Simulation summary

1. atomic H adsorbed on Cu(100), with half a layer of Cl in fourfold hollows (c(2×2)), coverage 0.99 per nm²: RPBE shortest interfacial H-Cu bond, adsorbate H to substrate Cu 1.83 Å